When KAuI2 (P63/mmc) is calculated with PBEsol, the computed bandgap is 3.05 eV. When Pb3MoO6 (R-3, #148) is calculated with HSE06, the computed bandgap is 2.11 eV.